Computed values

diamond cubic Si in Fd-3m, Ge on Si's site next to interstitial Fe, charge +1, spin 3/2, about Cs symmetry, nucleus: Si with 4 Si at 2.33 to 2.39 Å and 1 Fe at 2.47 Å, 2.47 Å from the atom with the most spin / HSE06 (remark: the isotropic part lacks core polarization) / ²⁹Si isotropic hyperfine coupling constant: 5.11 MHz / A_dip(²⁹Si) (A∥ = A_iso + 2A_dip): 0.96 MHz